DFT results

Formula	Space group	Method	Cell volume per atom [Å³ per atom]
NaGeP	P63mc	r²SCAN+rVV10	21.3
CaSnTe2	P4/nmm	r²SCAN+rVV10	31.9
Li4Sr4Sb3As	Pm	r²SCAN+rVV10	26.1
NiAlO2	C2/m	r2SCAN meta-GGA	9.8
La7Ti8Sb9O48	P3	HSE06 hybrid DFT	13.5
Al2SbP	I-42d	r2SCAN meta-GGA	24.6
WPt3	P-6m2	r2SCAN meta-GGA	15.4
Zn22Be3S24	P1	r2SCAN meta-GGA	19.1
HfFeCo	Imma	r2SCAN meta-GGA	14.1
Lu4Ta11ReO36	P1	r²SCANh	12.1
NbAl	Cmmm	r2SCAN meta-GGA	16.7
LaPd3Si	P4/nmm	r2SCAN meta-GGA	18.8